Calculated properties

Within DFT (PBEsol), NbTaCSi (space group R3m) is found to have a cell volume per atom of 13.9 Å^3/atom. the cesium rubidium tin bromide CsRbSnBr6 (space group F-43m, #216) (on the lattice of CsRbSnI6) was studied in HSE06 hybrid DFT, where its computed band-gap energy equals 2.80 eV. Within EAM (force field), the Pt-Fe compound PtFe (space group Pm-3m, #221) (remark: not the ground state) is found to have a speed of sound (longitudinal, polycrystalline) of 4.446 km/s, a transverse wave speed cT in a polycrystalline solid of 1.984 km/s and an elastic Debye temperature θD of 288.6 K. In the lab, PtFe (L1_0, P4/mmm) shows a Debye temperature of 340 K (correlated Debye model). Within DFT (PBEsol), B2 CoAl (space group Pm-3m) is found to have an E_form of -0.63 eV/atom. Measurements on CoAl (Pm-3m) find a formation enthalpy of -108 kJ/mol. Within SevenNet-l3i5 (machine-learned potential), the tantalum niobium nitride Ta2NbN3 (space group P-6, #174) (+0.5% biaxial strain in the (0001) plane) is found to have a cell volume per atom of 11.8 Å^3/atom. K2TaNbO6 (space group P4mm) (+1% biaxial strain in the (001) plane) was studied in revPBE, where its computed band-gap energy equals 1.55 eV. As measured, unstrained KTa0.5Nb0.5O3 (alloy) has a band gap of 3.6 eV. Within SCAN, TiO2 (space group P3121) (+1.5% uniaxial strain along [0001]) (remark: doubtful: it includes the strain energy of another functional's geometry) is found to have an energy relative to the unstrained structure of 1.394 meV/atom. CaCu2P2 (space group I4/mmm) was studied in r2SCAN meta-GGA, where its DOS near EF (about ±0.2 eV) equals 0.273 states/eV per atom. A 2D slab of Sn3Ge5S4Se4 (+2% biaxial strain in its plane) was studied in PET-MAD-S 1.6 (machine-learned potential) (remark: doubtful: it relaxed to a cell whose proportions differ from the given one's by over 8%), where its energy relative to the unstrained structure equals 4.378 meV/atom and its avg. in-plane σ2D (tension > 0) equals 1.502 N/m. Within PET-MAD-S 1.6 (machine-learned potential), the zirconium molybdenum selenide ZrMoSe5 (space group I4mm, #107) (remark: without LO-TO splitting) is found to have a maximum zone-center phonon frequency (no LO-TO splitting) of 292 cm^-1. Within DFT (PBEsol), HfZrN2F2 (space group P-4m2, #115) is found to have an a of 3.625 Å, a lattice constant c of 5.127 Å, a mass density of 8.276 g/cm³ and an average nearest-neighbor distance of 2.218 Å. the tungsten molybdenum oxide WMo3O12 (space group Pm, #6) (-2.4% uniaxial strain along [100]) was studied in rev-vdW-DF2, where its average electron effective mass equals 0.60 m_0.